## monoclinic WO<sub>3</sub> (P2<sub>1</sub>/c, no. 14)
WC results
calculated widest gap near the Fermi level: 1.332 eV
calculated gap between filled and empty levels: 1.332 eV
expt.: band gap = 2.8 eV (monoclinic)

## tetragonal Na<sub>2</sub>Fe<sub>2</sub>OSe<sub>2</sub> (I4/mmm, no. 139), (1 0 0) surface, 6.0-Å-thick slab
r²SCAN results
calculated band gap: 0.00 eV

## tetragonal In<sub>5</sub>Al<sub>2</sub>As<sub>7</sub> (I-4m2, no. 119), As<sub>In</sub><sup>0</sup> (site 1 of 3), supercell size: 28 atoms
HSE results
calculated widest gap near the Fermi level: 0.494 eV
calculated gap between filled and empty levels: 0.494 eV

## Pd3Au8 (C2/m), (100) surface, 8.6 Å film
HISS results
remark: doubtful: it includes the strain energy of another functional's geometry
surface energy: 1.27 J/m²

## BaLa2ZnO5 (I4/mcm), Ga substituting for Zn, 1 in 4
r2SCAN+D3(BJ)-ATM results
substitution energy: 1.18 eV

## Pt2Zn3Ge2 (P63/mmc)
GGA-PBEsol results
density of states within about 0.4 eV of the Fermi level: 0.285 states/eV per atom

## orthorhombic ordered Sn<sub>0.125</sub>Ge<sub>0.25</sub>Si<sub>0.625</sub> (Amm2, no. 38), Pb<sub>Sn</sub>, 1/4 substitution
r²SCAN results
substitution energy: 0.69 eV

## tetragonal BaZn<sub>2</sub>Si<sub>2</sub> (I4/mmm, no. 139)
HISS+SOC results
density of states within about 0.2 eV of the Fermi level: 0.137 states/eV per atom

## orthorhombic Ta<sub>5</sub>Mn (Cmmm, no. 65)
DFT-LDA results
calculated band gap: 0.00 eV

## tetragonal Ta<sub>3</sub>IrRu<sub>3</sub>Al (I4mm, no. 107)
PET-OMat-S (machine-learned potential) results
volume: 15.5 Å³ per atom

## hexagonal NaO (P6<sub>3</sub>/mmc, no. 194), V<sub>Na</sub><sup>0</sup> (site 2 of 2), 32-atom supercell, O-rich conditions
r²SCAN results
formation energy: 0.50 eV

## 2H-SnS<sub>2</sub> (P-3m1, no. 164), As<sub>Sn</sub>, 1/9 substitution
rVV10 results
calculated widest gap near the Fermi level: 0.662 eV
calculated gap between filled and empty levels: 0.000 eV
expt.: undoped SnS2 (CdI2 type, P-3m1): band gap = 2.22 eV (single crystal, 300 K, indirect, allowed transitions, optical absorption)

## Li2BaTiO4 (I-42m)
HSE results
calculated widest gap near the Fermi level: 6.151 eV
calculated gap between filled and empty levels: 6.151 eV

## tetragonal BaMg<sub>2</sub>AgZn (I4mm, no. 107)
r2SCAN+SOC results
volume: 26.3 Å³ per atom

## TiTe2 (P63mc), sheet, 4 layers
DFT-LDA results
density of states within about 0.2 eV of the Fermi level: 0.522 states/eV per atom

## cubic LiBa<sub>2</sub>RuO<sub>6</sub> (Fm-3m, no. 225)
HSE results
density of states within about 0.2 eV of the Fermi level: 0.316 states/eV per atom
spin polarisation near the Fermi level: 100 %
largest spin moment on one atom: 0.698 μB